Computed values

- Mo2W3Nb (Imma, #74): r²SCAN DOS at the Fermi level (SOC included) 0.40 per eV per atom
- Ag5AuTe6 (C2/m): r²SCAN+rVV10 DOS at the Fermi level (SOC included) 0.47 per eV per atom
- Ga2Au4TiSc (P4/mmm, #123): r²SCAN DOS at the Fermi level (SOC included) 0.31 per eV per atom
- V6InSb (Pm-3): r²SCAN DOS at the Fermi level (SOC included) 0.17 per eV per atom
- AuRu5Sc6 (Immm, #71): r²SCAN DOS at the Fermi level (SOC included) 0.54 per eV per atom
- SnAlCa (Pnma, #62): r²SCAN DOS at the Fermi level (SOC included) 0.39 per eV per atom
- Sn2La5Sb2 (Cmce, #64): r²SCAN+rVV10 DOS at the Fermi level (SOC included) 0.70 per eV per atom
- Sn2AgY (P4/mmm, #123): r²SCAN DOS at the Fermi level (SOC included) 0.41 per eV per atom
- Au2Mg9Sr (I4_1/amd, #141): r²SCAN DOS at the Fermi level (SOC included) 0.46 per eV per atom
- SnZn2Ti2 (Cmmm, #65): r²SCAN DOS at the Fermi level (SOC included) 0.41 per eV per atom
- Hf2NiPd3Al2 (P3m1): r²SCAN DOS at the Fermi level (SOC included) 0.58 per eV per atom
- Ba2PbOsO6 (P-1): r²SCAN DOS at the Fermi level (SOC included) 0.29 per eV per atom
- BaTiPt (P4/nmm): r²SCAN DOS at the Fermi level (SOC included) 1.20 per eV per atom
- Au4InSn2Bi (I4/mmm): r²SCAN DOS at the Fermi level (SOC included) 0.39 per eV per atom
- NiBiBa2O6 (Fm-3m, #225): r²SCAN+U DOS at the Fermi level (SOC included) 0.18 per eV per atom
- Hf3Co6Al2 (Im-3m): r²SCAN DOS at the Fermi level (SOC included) 0.98 per eV per atom, atomisation energy per atom including spin-orbit effects 5.19 eV per atom